Computed values

Ni5Ga2P in Cmmm, (010) surface, slab: large by the study of adsorption in BEEF-vdW (on RPBE's structures) → standard deviation σ_BEEF of the binding energy of adsorbed COOH 0.18 eV, standard deviation σ_BEEF of the binding energy of adsorbed HCOO 0.20 eV, BEEF-vdW ensemble standard deviation of E_ads(COOH) − E_ads(HCOO) 0.10 eV
Zr35TiNi11BiN12 in Pmm2 by r2SCAN → net magnetization 0.00 μB/atom
AgHf3Te6 in P-31m by r2SCAN+rVV10 → density ρ 8.07 g cm⁻³, atomisation energy per atom 4.64 eV/atom, DOS(EF) 0.338 per eV per atom
Pr2SeS2 in Pnma by HSE06+D3 → density ρ 5.83 g cm⁻³